First-principles data

Crystal	Space group	Theory	Result
ScTaRh6	Fm-3m	r2SCAN	⟨V_Bader⟩(Sc) 9.1 Å3; ⟨V_Bader⟩(Ta) 12.4 Å3; ⟨V_Bader⟩(Rh) 15.8 Å3
TlPbInBr6	P-31c	r²SCAN+rVV10	⟨V_Bader⟩(Tl) 32.9 Å3; ⟨V_Bader⟩(Pb) 25.8 Å3; ⟨V_Bader⟩(In) 15.3 Å3; ⟨V_Bader⟩(Br) 40.1 Å3
Rb2HPO3	Pnma	r2SCAN	⟨V_Bader⟩(Rb) 26.6 Å3; ⟨V_Bader⟩(H) 12.6 Å3; ⟨V_Bader⟩(P) 3.8 Å3; ⟨V_Bader⟩(O) 18.9 Å3
Sc3PdCu2	P-3m1	r2SCAN	⟨V_Bader⟩(Sc) 11.3 Å3; ⟨V_Bader⟩(Pd) 26.4 Å3; ⟨V_Bader⟩(Cu) 21.6 Å3
Ba5Y8Mn4O21	I4/m	r²SCAN+U	⟨V_Bader⟩(Ba) 23.5 Å3; ⟨V_Bader⟩(Y) 12.2 Å3; ⟨V_Bader⟩(Mn) 10.2 Å3; ⟨V_Bader⟩(O) 14.1 Å3
MgIn5Ga	P4/mmm	r2SCAN	⟨V_Bader⟩(Mg) 8.6 Å3; ⟨V_Bader⟩(In) 28.6 Å3; ⟨V_Bader⟩(Ga) 22.0 Å3
Ti6Os7Al16	Fm-3m	r2SCAN	⟨V_Bader⟩(Ti) 12.5 Å3; ⟨V_Bader⟩(Os) 37.0 Å3; ⟨V_Bader⟩(Al) 6.9 Å3
NiPtTe4	P2/m	r²SCAN+rVV10	⟨V_Bader⟩(Ni) 12.8 Å3; ⟨V_Bader⟩(Pt) 20.7 Å3; ⟨V_Bader⟩(Te) 27.3 Å3
C8H11ClCoN3O5P	C2/m	r²SCAN+rVV10	⟨V_Bader⟩(Cl) 27.8 Å3
ReNCl4	I4	r²SCAN+rVV10	⟨V_Bader⟩(Re) 11.3 Å3; ⟨V_Bader⟩(N) 14.3 Å3; ⟨V_Bader⟩(Cl) 27.3 Å3
Mg2Ni3Al	P63/mmc	r2SCAN	⟨V_Bader⟩(Mg) 5.7 Å3; ⟨V_Bader⟩(Ni) 20.2 Å3; ⟨V_Bader⟩(Al) 8.9 Å3
Cu2GaAlS4	I-42m	r2SCAN	⟨V_Bader⟩(Cu) 13.6 Å3; ⟨V_Bader⟩(Ga) 12.5 Å3; ⟨V_Bader⟩(Al) 5.4 Å3; ⟨V_Bader⟩(S) 25.6 Å3